r²SCAN predicts that In2SbAs (#8) (remark: doubtful: it includes the strain energy of another functional's geometry) has an enthalpy of formation of -0.30 eV atom⁻¹. r²SCAN predicts that Ru2PSb (#31) (remark: doubtful: it includes the strain energy of another functional's geometry) has an enthalpy of formation of -0.28 eV atom⁻¹. PBEsol gives W2CoB2 (#71) an enthalpy of formation of -0.53 eV atom⁻¹. PET-OMAD-S (machine-learned potential) predicts that SnPtSe4 (#10) (remark: doubtful: it includes the strain energy of another functional's geometry) has an enthalpy of formation of -0.39 eV atom⁻¹.